We ran HSE06 on substitutional nitrogen (N_O) with additional fluorine near the a-SiO2/a-InGaZnO4 heterointerface (d_int = 6.5 Å (in a-InGaZnO4, from interface #1)) (remark: one site in one model; a metastable level; the glass itself may hold the carrier; its depth differs with its charge; this method missed its lab check) and found that its transition level above valence band of amorphous InGaZnO4 (-1/-2) is 1.63 eV.